When tetragonal ordered HfAuIn0.5Ga0.5 in P-4m2 is calculated with LDA (remark: doubtful: it includes the strain energy of another functional's geometry), the energy of mixing from HfAuIn and HfAuGa in the F-43m structure is 9.796 meV/atom.